Computed values

Fe4Al3Si (P4/mmm), Ge substituting for Al (14-fold site), 1 in 12 by PBEsol+DMFT -> largest lasting moment of a d shell in the paramagnet 0.530 μB, largest instantaneous moment of a d shell 1.693 μB
Ta2Mn (I4/mmm) by PBEsol+DMFT -> largest lasting moment of a d shell in the paramagnet 0.114 μB, largest instantaneous moment of a d shell 1.788 μB, mass enhancement of the quasiparticles 1.126
Li2Ag2TiS4 (I-42m), Zr substituting for Ti, 1 in 4 by PBEsol+DMFT -> largest lasting moment of a d shell in the paramagnet 0.000 μB, largest instantaneous moment of a d shell 1.491 μB
Mn4SnSb3 (P-6m2), neutral antisite antimony on the manganese sublattice (next to 2 Mn, 3 Sb and 3 Sn), supercell of 32 atoms by PBEsol+DMFT -> largest lasting moment of a d shell in the paramagnet 2.985 μB, largest instantaneous moment of a d shell 3.235 μB
distrontium cuprate (Immm), hydrogen substitutional on oxygen (next to 2 Cu), doped with 16.7% hydrogen by PBEsol+DMFT -> largest lasting moment of a d shell in the paramagnet 0.064 μB, largest instantaneous moment of a d shell 0.464 μB
Sc4CoZnGa2 (R-3m), neutral antisite cobalt on the zinc sublattice, supercell of 32 atoms by PBEsol+DMFT -> largest lasting moment of a d shell in the paramagnet 0.896 μB, largest instantaneous moment of a d shell 1.629 μB
A15 Mo3Pt (Pm-3n) by PBEsol+DMFT -> largest lasting moment of a d shell in the paramagnet 0.131 μB, largest instantaneous moment of a d shell 1.779 μB
Mn4CrSe8 (R-3m), cadmium substitutional on manganese (site 1 of 2), 1 of 8 replaced by PBEsol+DMFT -> largest lasting moment of a d shell in the paramagnet 4.365 μB, largest instantaneous moment of a d shell 4.425 μB